r2SCAN+rVV10 predicts that the (101) facet of Na2YBiTe4 (space group No. 10) has a surface energy of 0.49 J/m². PET-MAD, on structures that it relaxed and DFT didn't predicts that the (10-10) surface of Na3PtAg2Sn3 (space group P-62m) (remark: on (10−10), next to Ag and Sn) has an energy of H2's fragments side by side by a learned potential, which relaxed the structures of 0.09 eV. DFT (r2SCAN) predicts that the (001) facet of IrTa7Nb7ReO40 (space group No. 1) has a surface energy of 0.68 J/m². HSE06+D3 predicts that GaAl2Te3 (space group No. 12) has a formation energy of -0.39 eV per atom. DFT (r2SCAN) gives La3Ge2 (space group R-3) a shear modulus of 26.4 GPa and a Young's modulus of 67.7 GPa. DFT (r2SCAN) gives Na3LiO2 (space group Ibam) a density of 2.41 g/cm³, an energy above competing phases of 66 meV/atom and a cohesive energy of 3.19 eV/atom. DFT (r2SCAN) gives the (11-2) surface of Gd2MgZrO6 (space group P21/c) (against: GaAs) a semilocal ionisation energy of 6.94 eV and a semilocal electron affinity of 2.12 eV. DFT (r2SCAN) gives K40Cu7PO16Se8 (space group No. 42) a density of 2.49 g/cm³, an energy above competing phases of 48 meV/atom and a cohesive energy of 3.07 eV/atom. DFT (r2SCAN) predicts that CeBiHf6Si8O32 (space group No. 82) (remark: the magnetic order is undecided) has a net magnetic moment of 0.02 μB per atom. DFT (r2SCAN) predicts that TaNi2Ir (space group No. 139) has a formation energy of -0.42 eV per atom. r2SCAN, with the LDA for the positron, unrelaxed predicts that Ni8O7 (space group No. 225) (vacancy: Ni1) has a positron lifetime with Ni1 missing of 164 ps. DFT (r2SCAN) gives In3Zr9N10 (space group No. 166) an elongation of the equilibrium shape of 1, a flatness of the equilibrium shape of 4.68, a share of the equilibrium shape on its main form of face of 72 %, a mean surface energy of the equilibrium shape of 0.68 J/m², a formation energy of a 5 nm particle of -1.493 eV per atom and a sphericity of the equilibrium shape of 0.62.